Task: estimate the G0W0@r2SCAN result for Zr4CoAg (P4/mmm).
Answer: G0W0 quasiparticle lifetime of electrons 2 eV above the Fermi level 6.0 fs, electron λ_inel (2 eV, G₀W₀) 1.5 nm, electron λ_inel (5 eV, G₀W₀) 0.4 nm, G0W0 quasiparticle lifetime of holes 2 eV below the Fermi level 4.6 fs and inelastic mean free path (IMFP) of 2 eV holes from G₀W₀ 0.9 nm

Q: What does G0W0@r2SCAN give for Ti2GaC MAX phase (#194)?
A: The G0W0 quasiparticle lifetime of electrons 2 eV above the Fermi level is 6.9 fs, the electron λ_inel (2 eV, G₀W₀) is 2.21 nm, the electron λ_inel (5 eV, G₀W₀) is 0.5 nm, the G0W0 quasiparticle lifetime of holes 2 eV below the Fermi level is 6.5 fs and the inelastic mean free path (IMFP) of 2 eV holes from G₀W₀ is 2.8 nm.

Q: What does G0W0@r2SCAN give for Mo2B3 (#63)?
A: The G0W0 quasiparticle lifetime of electrons 2 eV above the Fermi level is 5.1 fs, the electron λ_inel (2 eV, G₀W₀) is 1.89 nm, the electron λ_inel (5 eV, G₀W₀) is 0.8 nm, the G0W0 quasiparticle lifetime of holes 2 eV below the Fermi level is 7.6 fs and the inelastic mean free path (IMFP) of 2 eV holes from G₀W₀ is 4.3 nm.

Q: What does G0W0@r2SCAN give for In3Te2 (#166)?
A: The G0W0 quasiparticle lifetime of electrons 2 eV above the Fermi level is 11.1 fs, the electron λ_inel (2 eV, G₀W₀) is 9.4 nm, the electron λ_inel (5 eV, G₀W₀) is 2.2 nm, the G0W0 quasiparticle lifetime of holes 2 eV below the Fermi level is 8.0 fs and the inelastic mean free path (IMFP) of 2 eV holes from G₀W₀ is 4.6 nm.

Task: estimate the G0W0@r2SCAN result for Hf2B3 (#63).
Answer: G0W0 quasiparticle lifetime of electrons 2 eV above the Fermi level 14.5 fs, electron λ_inel (2 eV, G₀W₀) 10.0 nm, electron λ_inel (5 eV, G₀W₀) 2.2 nm, G0W0 quasiparticle lifetime of holes 2 eV below the Fermi level 8.9 fs and inelastic mean free path (IMFP) of 2 eV holes from G₀W₀ 3.0 nm

Q: What does G0W0@r2SCAN give for Pd4GaSn (#62)?
A: The G0W0 quasiparticle lifetime of electrons 2 eV above the Fermi level is 16.4 fs, the electron λ_inel (2 eV, G₀W₀) is 8.9 nm, the electron λ_inel (5 eV, G₀W₀) is 2.4 nm, the G0W0 quasiparticle lifetime of holes 2 eV below the Fermi level is 11.3 fs and the inelastic mean free path (IMFP) of 2 eV holes from G₀W₀ is 1.0 nm.

Q: What does G0W0@r2SCAN give for Ti3Ru4Si (#229)?
A: The G0W0 quasiparticle lifetime of electrons 2 eV above the Fermi level is 15.8 fs, the electron λ_inel (2 eV, G₀W₀) is 3.8 nm, the electron λ_inel (5 eV, G₀W₀) is 1.2 nm, the G0W0 quasiparticle lifetime of holes 2 eV below the Fermi level is 22.1 fs and the inelastic mean free path (IMFP) of 2 eV holes from G₀W₀ is 6.7 nm.

Task: estimate the G0W0@r2SCAN result for NiRh2Se4 (C2/m).
Answer: G0W0 quasiparticle lifetime of electrons 2 eV above the Fermi level 4.2 fs, electron λ_inel (2 eV, G₀W₀) 1.4 nm, electron λ_inel (5 eV, G₀W₀) 1.9 nm, G0W0 quasiparticle lifetime of holes 2 eV below the Fermi level 4.1 fs and inelastic mean free path (IMFP) of 2 eV holes from G₀W₀ 0.44 nm

Q: What does G0W0@r2SCAN give for Ba4AlSi3 (#38) (start: r²SCAN)?
A: The G0W0 quasiparticle lifetime of electrons 2 eV above the Fermi level is 3.9 fs, the electron λ_inel (2 eV, G₀W₀) is 1.6 nm, the G0W0 quasiparticle lifetime of holes 2 eV below the Fermi level is 3.2 fs, the inelastic mean free path (IMFP) of 2 eV holes from G₀W₀ is 0.7 nm and the electron λ_inel (5 eV, G₀W₀) is 0.5 nm.

Task: estimate the G0W0@r2SCAN result for LaHfN2 (#166).
Answer: G0W0 quasiparticle lifetime of electrons 2 eV above the Fermi level 6.6 fs, electron λ_inel (2 eV, G₀W₀) 3.5 nm, electron λ_inel (5 eV, G₀W₀) 1.0 nm, G0W0 quasiparticle lifetime of holes 2 eV below the Fermi level 20.1 fs and inelastic mean free path (IMFP) of 2 eV holes from G₀W₀ 6.8 nm

Q: What does G0W0@r2SCAN give for LaNi3Ge2 (#194)?
A: The G0W0 quasiparticle lifetime of electrons 2 eV above the Fermi level is 10.5 fs, the electron λ_inel (2 eV, G₀W₀) is 2.0 nm, the electron λ_inel (5 eV, G₀W₀) is 0.6 nm, the G0W0 quasiparticle lifetime of holes 2 eV below the Fermi level is 3.3 fs and the inelastic mean free path (IMFP) of 2 eV holes from G₀W₀ is 0.35 nm.

Task: estimate the G0W0@r2SCAN result for C15 HfNi2 (#227).
Answer: G0W0 quasiparticle lifetime of electrons 2 eV above the Fermi level 3.5 fs, electron λ_inel (2 eV, G₀W₀) 2.28 nm, electron λ_inel (5 eV, G₀W₀) 0.7 nm, G0W0 quasiparticle lifetime of holes 2 eV below the Fermi level 4.8 fs and inelastic mean free path (IMFP) of 2 eV holes from G₀W₀ 1.0 nm

Q: What does G0W0@r2SCAN give for Ag4SbSe5 (I4/m)?
A: The G0W0 quasiparticle lifetime of electrons 2 eV above the Fermi level is 14.3 fs, the electron λ_inel (2 eV, G₀W₀) is 11.1 nm, the electron λ_inel (5 eV, G₀W₀) is 1.4 nm, the G0W0 quasiparticle lifetime of holes 2 eV below the Fermi level is 2.9 fs and the inelastic mean free path (IMFP) of 2 eV holes from G₀W₀ is 1.2 nm.

Task: estimate the G0W0@r2SCAN result for Hf3C2O (#71) (start: r²SCAN).
Answer: G0W0 quasiparticle lifetime of electrons 2 eV above the Fermi level 9.5 fs, electron λ_inel (2 eV, G₀W₀) 5.8 nm, G0W0 quasiparticle lifetime of holes 2 eV below the Fermi level 13.4 fs, inelastic mean free path (IMFP) of 2 eV holes from G₀W₀ 7.2 nm and electron λ_inel (5 eV, G₀W₀) 0.9 nm

Task: estimate the G0W0@r2SCAN result for CaAu2Si (#63).
Answer: G0W0 quasiparticle lifetime of electrons 2 eV above the Fermi level 6.0 fs, electron λ_inel (2 eV, G₀W₀) 3.7 nm, electron λ_inel (5 eV, G₀W₀) 0.7 nm, G0W0 quasiparticle lifetime of holes 2 eV below the Fermi level 6.0 fs and inelastic mean free path (IMFP) of 2 eV holes from G₀W₀ 3.82 nm

Q: What does G0W0@r2SCAN give for ZrCu4Si3 (#123)?
A: The G0W0 quasiparticle lifetime of electrons 2 eV above the Fermi level is 13.6 fs, the electron λ_inel (2 eV, G₀W₀) is 6.1 nm, the electron λ_inel (5 eV, G₀W₀) is 1.9 nm, the G0W0 quasiparticle lifetime of holes 2 eV below the Fermi level is 13.9 fs and the inelastic mean free path (IMFP) of 2 eV holes from G₀W₀ is 5.9 nm.